First-principles data

InGaZnO4 (amorphous), Ga atom (bonded to 4 O; 3.95 Å from the defect) at an O vacancy (charge 0; the missing O was bonded to 2 In, 1 Ga and 1 Zn; nearest metals In at 1.8 Å, Zn at 1.9 Å, Ga at 2.2 Å, In at 2.7 Å and Zn at 3.2 Å) | LAK on r2SCAN geometries (remark: such values missed their lab check; a learned potential made the glass) | quadrupole coupling C_Q of ⁷¹Ga: 25.9 MHz
a-SiO2 with an OH site density of 4.1 sites/nm², reaction O-[C3H9Si]* + Mo(NMe2)4 → O-Mo(NMe2)3* + [C3H9Si]NMe2 (Mo(NMe2)4 = tetrakis(dimethylamido)molybdenum) at a full inhibitor layer of (dimethylamino)trimethylsilane (bound by SiMe3(NMe2) + H* → SiC3H9* + C2H7N; 2.8 per nm²), A = 1.45 nm² per cell | HSE06-D3(BJ)//r2SCAN+rVV10 (remark: not checked against measurements; its electronic state is in doubt; one patch of a glass that a learned potential made; the slab has a lower form) | reaction energy (from the separated reactants to the adsorbed products): 1.48 eV